Computed values

Yb3SnN (Pm-3m) / r2SCAN / largest atomic moment: 0.33 μB / magnetisation: 0.00 T / size of the spin polarisation at Fermi level: 0.0 % / lead of parallel spins over the best other order: -19 meV per magnetic atom
half-Heusler HfRhAs (F-43m) / r2SCAN / formation energy: -1.07 eV per atom
Fe2NbP2 (I4/mmm) / r2SCAN / density: 7.36 g/cm³ / energy above competing phases: 205 meV/atom / cohesive energy: 4.95 eV/atom / states at Fermi level: 0.37 per eV per atom
Co2Sc7Te2 (Imm2), no spin / r2SCAN / volume: 21.3 Å³ per atom
CuLiTe (F-43m) / r2SCAN / formation energy: -0.56 eV per atom
vanadyl molybdate (Ama2) / HSE06 / calculated least direct gap: 2.91 eV; vs experiment: VMoO5 (P4/n): optical gap 0.9 eV (direct allowed extrapolation, lower of two edges, photoacoustic spectroscopy)
Au7Pt2Na11 (Cm) / PBEsol / magnetic moment: 0.00 μB per atom
lithium fluoride / r2SCAN / share of the positive part of the expansion at 300 K that modes with a negative Grüneisen parameter cancel, by r2SCAN: 0.0 %